Computed values

Formula & Case & Theory & Remark & log10 of the net turnover frequency in s⁻¹ at 250 °C, neglecting competing reactions & log10 of the net turnover frequency in s⁻¹ at 400 °C, neglecting competing reactions & log10 of the net turnover frequency in s⁻¹ at 550 °C, neglecting competing reactions \\
\hline
amorphous SiO2 with 4.1 OH per nm² & reaction O-H* + MoO2Cl2 → O-MoO2Cl* + HCl at a full inhibitor layer of 1,3-diisopropylimidazol-2-ylidene (bound by IiPr + H* → C9H17N2*; 0.7 per nm²), 1.45 nm² cell, gas at 10 Pa & transition-state theory on ωB97M-V//r²SCAN+rVV10 & not checked against measurements; from a constrained structure, not a true saddle; one patch of a glass that a learned potential made; the slab has a lower form; with estimated vibrations & 2.9 & 3.8 & 3.2 \\